Calculated properties

a free-standing (011) film of 8 cation layers cut from polar orthorhombic (Pca21) ZrO2, polar axis c, bare, faces named by its polarization as cut | r2SCAN+rVV10 (remark: not checked against measurements; the film left that phase as it relaxed, and what it became depends on the search) | mean d(M–O_3c) at the P⁻ surface 2.16 Å | average Bader charge of O bonded to 3 cations at the negative polar face -1.32 e
free-standing (111) slab of monoclinic (P21/c) Hf0.5Zr0.5O2 with 5 cation layers, layered Hf/Zr ordering, 4 adsorbed H2O per face, 49 Å² surface cell | r2SCAN+rVV10 (remark: not checked against measurements; sensitive to the arrangement of H) | ⟨dM–O⟩ for μ_3-O at the lower-E_vac surface 2.11 Å | average Bader charge QB of oxygen with 3 neighbouring cations at the face where the vacuum level is lower -1.31 e | ⟨dM–O⟩ for μ_4-O at the lower-E_vac surface 2.18 Å | average Bader charge QB of oxygen with 4 neighbouring cations at the face where the vacuum level is lower -1.35 e | average cation–OH bond length for OH coordinated to 1 cation on the lower-vacuum-level face 2.13 Å | ⟨q_Bader⟩ for OH coordinated by 1 cation on the lower-E_vac surface -0.70 e
3-cation-layer free-standing (111) slab of cubic P-43m HfO2, no adsorbates, symmetry imposed | r2SCAN+rVV10 (remark: not checked against measurements; keeps its phase only while its symmetry is held) | ⟨dM–O⟩ for μ_3-O at the lower-E_vac surface 2.21 Å | average Bader charge QB of oxygen with 3 neighbouring cations at the face where the vacuum level is lower -1.35 e | ⟨dM–O⟩ for μ_4-O at the lower-E_vac surface 2.18 Å | average Bader charge QB of oxygen with 4 neighbouring cations at the face where the vacuum level is lower -1.34 e